DFT results

At the r²SCAN-D4//ωB97X-D3(BJ) level, the gas-phase dissociative ionization e⁻ + MnCp(CO)2(PF3) → Mn(CO)2(PF3) + Cp⁺ + 2 e⁻ (remark: not checked against measurements; the double hybrid and the other functionals disagree) shows a thermochemical onset at 0 K of 13.09 eV.